HISS gives zinc on the aluminum site near the interface of a-Al₂O₃ on a-InGaZnO₄ (2.0 Å from interface 2 in a-Al₂O₃, coordinated by 4 O) (remark: one site in one model; involves a charge at which the stack's own anions bond to each other; not converged with the cell's size; the same calculation in HSE06 missed its lab check) a U_eff = E(q+1) + E(q−1) − 2E(q) at q = 0 of -0.17 eV.
HSE06 ΔSCF on r2SCAN+rVV10 geometries gives a C atom (bonded to 2 O) of intact adsorbed CO2 on amorphous Al₂O₃ bearing 7.2 fluorine atoms per square nanometer (surface concentration Γ = 0.90 nm⁻²) (remark: its lab check passed, but had no case like this; one small patch, and a learned potential made the glass; the surface is metastable, as it has a lower form; less sure, as electrons probably drifted into a level that the hole pulls down) an EB(C 1s) (adsorbate-free surface E_vac = 0, calibrated to one experimental line) of 298.79 eV.
collision-limit rate theory on CCSD(T)//ωB97X-D3(BJ) predicts that the gas-phase conversion of NiHCl to NiH₂ via protonolysis by H₂ with release of HCl (remark: the same calculation in ωB97M-V missed its lab check on rates; no saddle was found, and the real rate may be far lower; a large T1 diagnostic; a ground state's spin is unsure; one step's saddle wasn't found in DFT) has a base-10 logarithm of an upper limit to the limiting high-pressure rate constant k∞ in cm³ molecule⁻¹ s⁻¹ at 100 °C of -28.7, a base-10 logarithm of an upper limit to the limiting high-pressure rate constant k∞ in cm³ molecule⁻¹ s⁻¹ at 200 °C of -24.5, a base-10 logarithm of an upper limit to the limiting high-pressure rate constant k∞ in cm³ molecule⁻¹ s⁻¹ at 300 °C of -21.7 and a base-10 logarithm of an upper limit to the limiting high-pressure rate constant k∞ in cm³ molecule⁻¹ s⁻¹ at 400 °C of -19.8.
RPBE-D3//r2SCAN+rVV10 gives O₂ adsorbed on GaAs(100)-(2×2), ending in As dimers with one H each (undissociated, 0.78 molecules/nm²) (remark: not checked against measurements; a bond of the surface opens) an adsorption energy (negative if bound) of -0.92 eV.
r2SCAN+rVV10 gives the reaction Si(SiH3)4(g) → Si(SiH3)3* + SiH3* (dissociative adsorption) at the two atoms of one dimer (bare Ge and bare Ge) on Ge(001)-(2×1):H surface, apart from the reacting sites (lateral cell area of 2.56 nm²) a ZPE shift of the forward reaction barrier, from the adsorbed state of -0.01 eV, a ΔZPE of the transition state relative to the separated reactants of -0.01 eV, a ZPE contribution to the adsorption energy of the precursor state before reaction of 0.00 eV and a zero-point vibrational energy (ZPVE) correction to the reaction energy of the product relative to the separated reactants of 0.02 eV.
rev-vdW-DF2//r2SCAN+rVV10 predicts that adsorbed H₂ on a fluorinated wz-ZnO (101̄0) surface carrying 11.9 F atoms per nm² (undissociated, 0.75 molecules/nm²) (remark: not checked against measurements; the surface is metastable, as it has a lower form) has an adsorption energy (negative if bound) of -0.07 eV.
r2SCAN+rVV10 predicts that a surface Pd atom (bonded to H and 9 Pd, and to Si of the adsorbate; 0.1 Å above the adsorbate-free surface's top heavy atom; one of 3 alike) beside reacted SiH3(NiPr2) (split into C6H14NSi (on Pd) and 3 × H (on Pd)) on bare Pd(111) (coverage 0.95 per nm²) (remark: other products may be lower) has a length of the Pd–H bond of 1.84 Å, a smallest bond length d(Pd–Pd) of 2.74 Å, a maximum bond distance r_max(Pd–Pd) of 2.83 Å and a Pd(surface)-Si(adsorbate) bond distance of 2.25 Å.
rev-vdW-DF2 on r2SCAN+rVV10 geometries predicts that the reaction Si-CH3 + H2S → Si-SH + CH4 of one molecule with one Si-CH3 bond in Si₂₂C₂₂O₃₃H₆₆ model of organosilicate glass (SiCOH) with a methyl-to-silicon ratio of 1 (lowest identified by screening such bonds) (remark: the same calculation in r2SCAN+rVV10 missed its lab check on reaction energies; the glass is a bond-switching model) has a ΔE_rxn (vs. free molecule + empty glass, by-product removed to the gas phase, negative = favourable) of -0.78 eV.
PBEsol on r2SCAN+rVV10 geometries gives a free-standing (001) slab of monoclinic (P21/c) Hf₀.₅Zr₀.₅O₂ with 6 cation layers (Hf and Zr in alternate planes, 2×1 cell, bare, doped with 1 La for Hf and 1 F for O per 53 Å² cell, dopants in the outermost cation layer at the face with the lower vacuum level before doping) (remark: not checked against measurements) a solution energy of La taking up hexagonal La₂O₃ and HF and giving off monoclinic HfO₂ and H₂O of -2.615 eV per La and a vacuum-level shift on doping at the face where the level was initially higher minus that at the face where it was initially lower of 0.89 eV.
PBE0-D3(BJ) on r2SCAN+rVV10 geometries gives the reaction As-As + HCl → As-Cl + H-As of one molecule with one As-As bond in amorphous As2Se3 (mean over 3 typical bonds) (remark: barely checked against measurements; a learned potential made the glass; probably about 0.2 eV too low, to judge by coupled cluster on molecules; many such bonds gave no path; at some sites the attacked bond doesn't fully break) an energy of the transition state with respect to the separated reactants (free molecule and glass) of 1.33 eV and an energy barrier relative to the most stable pre-reaction complex at the bond of 1.53 eV.
r²SCAN gives interstitial O near the interface of SiO₂ on the polar faces of 4H-SiC (0.3 Å into the 4H-SiC from interface 1, the Si face, (0001), of 4H-SiC against SiO2, bonded to 1 C + 1 Si at charge 0, bonded to 2 Si at charge -2, Fermi level at the VBM of 4H-SiC, against O2 molecules) (remark: one site in one model; not checked against measurements) a formation energy for a defect charge of 0 of -0.77 eV.
PBE0-D3(BJ)//ωB97X-D3(BJ) gives the gas-phase abstraction reaction of Si(CH₃)₄ with NH₂ to give Si(CH₂)(CH₃)₃ and NH₃ (remark: the same calculation in ωB97M-V missed its lab check on activation energies) an activation enthalpy ΔH‡ at 298 K for the doublet pathway from isolated reactants of 17.1 kJ/mol.
transition-state theory with Eckart tunneling on PW6B95-D3(BJ)//ωB97X-D3(BJ) predicts that the gas-phase protolysis Hf(N(CH3)2)3Cp + HCOOH → Hf(N(CH3)2)3(HCOO) + CpH (remark: the same calculation in ωB97M-V missed its lab check on rates; part of the path wasn't followed, so the barrier may be higher) has a log₁₀ of the rate coefficient in cm³ molecule⁻¹ s⁻¹ at 100 °C in the high-pressure limit of -22.9, a log₁₀ of the rate coefficient in cm³ molecule⁻¹ s⁻¹ at 200 °C in the high-pressure limit of -21.4, a log₁₀ of the rate coefficient in cm³ molecule⁻¹ s⁻¹ at 300 °C in the high-pressure limit of -20.3 and a log₁₀ of the rate coefficient in cm³ molecule⁻¹ s⁻¹ at 400 °C in the high-pressure limit of -19.5.
HSE06 + transition-state theory with a kT/h prefactor gives a Si dangling bond (backed by two Si and one Ge) near the interface of SiO2 on Si0.75Ge0.25(110) strained to Si (0.8 Å into the Si0.75Ge0.25 from interface 2, total charge 0, reaction: Si-H → bare Si + H in a nearby bond) (remark: one path at one site in one model; more than one step, with one saddle converged; this method missed its lab check) a decadic logarithm of the forward rate constant in 1/s, corrected for zero-point energy, at 125 °C of -20.5 and a decadic logarithm of the forward rate constant in 1/s, corrected for zero-point energy, at 400 °C of -6.6.
rev-vdW-DF2 predicts that N₂ on Al-terminated ZrAl₃(110) with the ZrAl₃-type (D0₂₃) structure (remark: this method missed its lab check on binding energies) has a harmonic Gibbs free energy of adsorption at 10 Pa and 200 °C of 0.45 eV, a harmonic Gibbs free energy of adsorption at 10 Pa and 300 °C of 0.70 eV and a harmonic Gibbs free energy of adsorption at 10 Pa and 400 °C of 0.95 eV.
PBEsol on HSE06 geometries predicts that the complex formed by an Y-on-Zr substitution and interstitial H in HfO₄Zr [Pc, No. 7] (polar orthorhombic phase, Hf and Zr in alternate (001) planes, charge -1, spin 1/2, about C1 symmetry, nucleus: Zr with 7 O at 2.05 to 2.25 Å, 3.53 Å from the atom with the most spin) (remark: hardly checked against measurements for such a metal; this charge is never the stable one; much of the isotropic part may be the PAW potential's error; the isotropic part is numerically unsure by about 3 MHz; the orbital term is left out, and may be large; the isotropic part lacks core polarization) has an isotropic ⁹¹Zr HFCC of -10.5 MHz.
CCSD(T)//ωB97X-D3(BJ) gives the gas-phase ion-pair formation e⁻ + Ni(MeCp)F → NiF⁻ + MeCp⁺ + e⁻ (remark: not checked against measurements; a ground state's spin is unsure; an electronic state is unsure) a thermodynamic threshold (T = 0 K) of 10.66 eV.
LAK on r2SCAN geometries predicts that an O atom (bonded to 3 Ga; 2.70 Å from the defect) at an O vacancy holding one H (charge +1; as H on metal; the missing O was bonded to 3 Ga; nearest metals Ga at 1.9 Å, Ga at 2.2 Å, Ga at 2.5 Å, Ga at 3.4 Å and Ga at 3.4 Å) in amorphous indium-gallium oxide (1:5 In:Ga) (remark: such values missed their lab check; a learned potential made the glass; includes a lasting rearrangement of the glass) has a C_Q(¹⁷O) of 5.19 MHz.
HSE06 ΔSCF on r2SCAN+rVV10 geometries gives a Ga atom (in C2H6GaO3; bonded to O and C, and to 2 O of the surface) of the adsorbed product of the step O-GaMe2* + O3 → O-GaMe(OOOMe)* (earlier: GaMe3 binds at O-H and loses Me as CH4) on hydroxyl-covered β-Ga₂O₃(010) slab with 5.8 terminal and 5.8 bridging OH per nm² of surface (surface concentration Γ = 0.73 nm⁻²) (remark: its lab check passed, but had no case like this; its calibration, in a metal, may not carry over; the product may have lower forms) an EB(Ga 2p3/2) (adsorbate-free surface E_vac = 0, calibrated to one experimental line) of 1123.10 eV.
r2SCAN on HSE06 geometries gives In on Sn's site next to In on Sn's site in rutile SnO2 [P42/mnm] (charge 0, spin 1, about Cs symmetry, nucleus: Sn with 6 O at 2.01 to 2.18 Å, 3.96 Å from the atom with the most spin) an atomic spin population (Voronoi partitioning) of -0.008 electrons.
DD-PBE0 on HSE06 geometries gives Mn on Ti's site in tetragonal SrTiO3 [I4/mcm] (charge 0, spin 3/2, about C1 symmetry, nucleus: Sr with 12 O at 2.67 to 2.88 Å, 3.34 Å from the atom with the most spin, mean of 6 alike) (remark: some of the distortion may be the host's own; its structure isn't quite that of the measured centre; the isotropic part lacks core polarization) a strontium-87 Fermi-contact hyperfine coupling of -0.41 MHz and an axial part (A∥ − A_iso)/2 of the ⁸⁷Sr hyperfine interaction of -0.10 MHz.
HSE06 on r2SCAN geometries predicts that a Ga atom (neighbours O at 1.81, 1.89 and 1.89 Å; H at 1.62 Å; nearest metal In at 3.04 Å; 1.62 Å from the defect) at an O vacancy holding one H (charge 0; as H on metal; the missing O was bonded to 1 In, 1 Ga and 1 Zn; nearest metals Ga at 2.0 Å, In at 2.1 Å, Zn at 2.5 Å, Zn at 3.3 Å and Zn at 3.7 Å) in amorphous multicomponent oxide with In, Ga and Zn cations in a mole ratio of 5:1:6 (remark: not checked against measurements; a learned potential made the glass; it may ionize in a larger cell; this method's Ga and In couplings were 30 to 70% too small in two measured radicals; the isotropic part lacks core polarization; this form is never the stable one in HSE06) has an isotropic hyperfine parameter for ⁶⁹Ga of 172 MHz, a principal value of A(⁶⁹Ga) with the smallest magnitude of 158 MHz, an intermediate-magnitude principal value of the ⁶⁹Ga hyperfine tensor of 160 MHz and a principal value of A(⁶⁹Ga) with the largest magnitude of 196 MHz.
r²SCAN predicts that a freestanding 1.13-nm-thick (110)-oriented thin film of CoSi₂ [Fm3̄m, No. 225] (6-atomic-layer slab, ordered N adsorption on the top side at 5 × 10¹⁴ atoms/cm², conduction along [11̄0] at 300 K, site-projected within atomic spheres) (remark: the adsorbed layer is unstable against desorbing as molecules) has a ballistic conductance projected onto the N adsorbate, normalized to the total of 3.4 %, a layer-resolved ballistic conductance fraction (layer 1 from the top, mixed Co–Si plane) of 18.7 %, a layer-resolved ballistic conductance fraction (layer 2 from the top, mixed Co–Si plane) of 17.7 %, a layer-resolved ballistic conductance fraction (layer 3 from the top, mixed Co–Si plane) of 12.2 %, a layer-resolved ballistic conductance fraction (layer 4 from the top, mixed Co–Si plane) of 12.6 % and a layer-resolved ballistic conductance fraction (layer 5 from the top, mixed Co–Si plane) of 13.7 %.
r2SCAN+rVV10 predicts that the reaction N-TaCl4* + H → N-TaCl3* + HCl (ligand's removal by a hydrogen atom; following N-H* + TaCl5 → N-TaCl4* + HCl; the grafted Ta is bonded to one N of the surface) on TaN(0001) (θ phase), NH-terminated with every next-layer N site filled by NH (lateral cell area of 0.89 nm²) has a transition-state interatomic distance of the H–Cl bond made in the reaction of 1.76 Å, a R(Ta-Cl) in the transition-state geometry, bond broken of 2.39 Å and a lower bound on the imaginary frequency of the transition state of 837 cm⁻¹.
BEEF-vdW on rescaled rev-vdW-DF2 geometries gives inward diffusion of O at the Si-terminated hexagonal MoSi2(10-11) surface (1.4 O atoms/nm², from its most stable site on the surface to that up to 2.15 Å deep) (remark: not checked against measurements; the saddle leads to a state with a displaced host atom) a zero-point-exclusive overall barrier height of 2.64 eV.
r²SCAN gives cleavage on the (11-20) plane of Hf [P63/mmc] (cut between atomic planes 1.60 Å apart) (remark: r2SCAN probably overstates the clean faces' magnetism) a decohesion stress at 1.4 Å opening without atomic relaxation of 17.3 GPa, a decohesion stress at 1.9 Å opening without atomic relaxation of 12.2 GPa, a decohesion stress at 2.6 Å opening without atomic relaxation of 6.53 GPa and a decohesion stress at 3.6 Å opening without atomic relaxation of 2.41 GPa.
PBEsol + non-self-consistent spin-orbit coupling predicts that a free-standing 0.68 nm thick (111) film of Pt [Fm-3m] (3 atomic layers, with 7.5 N atoms/nm² adsorbed in an ordered layer on the top face, 300 K, current along [10-1]) (remark: not checked against measurements) has a width-normalized ballistic conductance at ΔEF = -0.2 eV of 8.34 G₀/nm, a width-normalized ballistic conductance at ΔEF = -0.1 eV of 7.97 G₀/nm, a width-normalized ballistic conductance at ΔEF = +0.1 eV of 7.58 G₀/nm and a width-normalized ballistic conductance at ΔEF = +0.2 eV of 7.70 G₀/nm.
transition-state theory on r2SCAN+rVV10 gives the reaction H2Se(g) → SeH* + H* (dissociative adsorption; SeH goes to the In atom and H to the As atom) at two bonded surface atoms (bare In and bare As) on clean InAs(110) surface (lateral cell area of 1.57 nm²) (remark: this method missed its lab check on barriers) a log rate (base 10, s⁻¹ per free site) with the gas at 1 Torr as the initial state, at 400 °C of 2.8, a log rate (base 10, s⁻¹ per free site) with the gas at 1 Torr as the initial state, at 550 °C of 2.8, a log rate (base 10, s⁻¹ per free site) with the gas at 1 Torr as the initial state, at 700 °C of 2.8, a log10 of the rate constant in s⁻¹ from the adsorbed state at 400 °C of 7.6, a log10 of the rate constant in s⁻¹ from the adsorbed state at 550 °C of 8.5 and a log10 of the rate constant in s⁻¹ from the adsorbed state at 700 °C of 9.2.
r2SCAN-D4/SMD//B3LYP-D4 gives Si-C bond scission in Si(OH)₂F-CH₃ (low-k SiCOH cluster model) by aqueous F⁻ in the presence of NH₄⁺ (1 M pre-complexed etchant, +3 explicit H2O, associative route) (remark: this method missed its lab check; the change with temperature is unreliable) a common logarithm of the transition-state theory (TST) rate per bond per second with 1 molar pre-associated etchant at 80 °C of -11.4.
LAK + Landauer transport predicts that the CsCl-type RuAl Σ3 (111)[11̄0] symmetric tilt boundary with Zn replacing Ru (1.62 at/nm² of solute) (remark: the same calculation in r2SCAN missed its lab check on pure metals' clean boundaries; may not be converged) has an additional specific resistance due to the solute of 0.58 fΩ m², a specific resistance of 2.11 fΩ m², an average electron reflection coefficient of 74.5 % and an areal Landauer conductance of 0.3536 ×10¹⁵ S/m².
B2GP-PLYP-D3(BJ)//ωB97X-D3(BJ) predicts that gaseous WO2 (name: tungsten dioxide) (remark: this method's mean absolute error is over its lab check's limit; spin-contaminated) has an adiabatic EA of 1.96 eV.
r2SCAN with half a core hole predicts that an O atom (of a hydroxyl; neighbours Zn at 1.91 Å (which has 4 O), Zn at 1.99 Å (4 O), Ga at 2.35 Å (5 O); H at 0.993 Å; 0.99 Å from the defect) at interstitial H (charge +1; as a hydroxyl; nearest metals Zn at 2.2 Å, Zn at 2.5 Å, Ga at 2.7 Å, Zn at 2.7 Å and Ga at 2.8 Å) in amorphous gallium-zinc oxide (1:1 Ga:Zn) (broadening width 1 eV, energies corrected to reproduce the experimental peak in ZnO) (remark: such values missed their lab check; a learned potential made the glass; includes a lasting rearrangement of the glass) has an onset energy of the oxygen K-edge NEXAFS spectrum at the 0.25 Mb level of 533.49 eV, an O K-edge XAS centroid (528–548 eV) of 540.36 eV and an O K-edge absorption peak energy (single peak) of 541.3 eV.